Calculated properties

[harmonic transition-state theory on rev-vdW-DF2] MoF5* → MoF4* + F* on Mo(110) already carrying 10.7 × 10¹⁴ CO/cm², 1.12 nm² of surface per periodic cell (remark: this method missed its lab check on clean surfaces' barriers; may be too fast, as any rise to the separated fragments isn't counted): log10 of the forward rate constant in s⁻¹ (200 °C) = 9.5, log10 of the forward rate constant in s⁻¹ (300 °C) = 10.0, log10 of the forward rate constant in s⁻¹ (400 °C) = 10.3
[harmonic transition-state theory on RPBE//rev-vdW-DF2] reaction NH3* → NH2* + H* on Ir(111) precovered with 1.9 hfac per nm², 1.61 nm² cell, hfac: hexafluoroacetylacetonate: log10 of the forward rate constant in s⁻¹ (200 °C) = -1.9, log10 of the forward rate constant in s⁻¹ (300 °C) = 0.7, log10 of the forward rate constant in s⁻¹ (400 °C) = 2.6
[harmonic transition-state theory on optB88-vdW//rev-vdW-DF2] surface step AlH3(N(CH3)3)* → N(CH3)3* + AlH3* on Al-precovered Rh(111) (11.9 Al per nm²), 1.01 nm² of surface per periodic cell (remark: the same calculation in rev-vdW-DF2 missed its lab check on clean surfaces' barriers; the barrier may be too high, as the path starts above the reactants' lowest state; the saddle has no imaginary mode on a rigid slab; the surface itself rearranges; the layer rearranges into a higher form than its reference, and a lower one may exist; the search may have missed a lower arrangement of the layer; the saddle is mainly another motion than the bond's breaking; may be too fast, as any rise to the separated fragments isn't counted; further bonds break past the saddle): log10 of the forward rate constant in s⁻¹ (200 °C) = 6.3, log10 of the forward rate constant in s⁻¹ (300 °C) = 7.3, log10 of the forward rate constant in s⁻¹ (400 °C) = 8.0, log10 of the reaction probability per collision from the gas (300 °C) = 0.0
[harmonic transition-state theory on RPBE//rev-vdW-DF2] loss of one H atom from adsorbed HCOOH to the Ru(10-15) surface, leaving COOH* and H*, at an oxygen precoverage of 8.9 atoms per nm², 1.35 nm² of surface per periodic cell (remark: the layer rearranges into a higher form than its reference, and a lower one may exist; the search may have missed a lower arrangement of the layer): log10 of the forward rate constant in s⁻¹ (200 °C) = 2.4, log10 of the forward rate constant in s⁻¹ (300 °C) = 4.1, log10 of the forward rate constant in s⁻¹ (400 °C) = 5.4, log10 of the backward rate constant in s⁻¹ (300 °C, per site at unit coverages) = 9.2
[harmonic transition-state theory on optB88-vdW//rev-vdW-DF2] H transfer from adsorbed C2H5 to the Mo/Si-terminated tetragonal MoSi2(110) surface to give C2H4* and H* (remark: the same calculation in rev-vdW-DF2 missed its lab check on barriers): log10 of the forward rate constant in s⁻¹ (200 °C) = 6.3, log10 of the forward rate constant in s⁻¹ (300 °C) = 7.5, log10 of the forward rate constant in s⁻¹ (400 °C) = 8.2, log10 of the backward rate constant in s⁻¹ (300 °C, per site at unit coverages) = 6.5
[harmonic transition-state theory on optB88-vdW//rev-vdW-DF2] cleavage of hydrogen from surface-bound CH2C, with CHC and H both staying adsorbed, on NiAl(100) terminated by aluminum (remark: the same calculation in rev-vdW-DF2 missed its lab check on barriers): log10 of the forward rate constant in s⁻¹ (200 °C) = 5.0, log10 of the forward rate constant in s⁻¹ (300 °C) = 6.4, log10 of the forward rate constant in s⁻¹ (400 °C) = 7.4, log10 of the backward rate constant in s⁻¹ (300 °C, per site at unit coverages) = 4.2
[harmonic transition-state theory on rev-vdW-DF2] reaction RuCp2* → Ru(cyclo[CCHCHCHCH])(Cp)* + H* on Al-terminated RuAl(100) precovered with 6.2 CH3 per nm², 1.61 nm² of surface per periodic cell (remark: this method missed its lab check on clean surfaces' barriers; may be too fast, as any rise to the separated fragments isn't counted): log10 of the forward rate constant in s⁻¹ (200 °C) = -1.6, log10 of the forward rate constant in s⁻¹ (300 °C) = 0.9, log10 of the forward rate constant in s⁻¹ (400 °C) = 2.7, log10 of the reaction probability per collision from the gas (300 °C, if the layer doesn't block it) = -10.5
[harmonic transition-state theory on r2SCAN+rVV10//rev-vdW-DF2] reaction Si2H6* → 2 SiH3* on Si-terminated CoSi2(111) precovered with 3.4 (EtCp) per nm², 1.49 nm² of surface per periodic cell (remark: the same calculation in rev-vdW-DF2 missed its lab check on clean surfaces' barriers; the layer has a lower arrangement that the search missed; DFT didn't follow the whole path): log10 of the forward rate constant in s⁻¹ (200 °C) = -12.4, log10 of the forward rate constant in s⁻¹ (300 °C) = -8.5, log10 of the forward rate constant in s⁻¹ (400 °C) = -5.7, log10 of the reaction probability per collision from the gas (300 °C, if the layer doesn't block it) = -20.7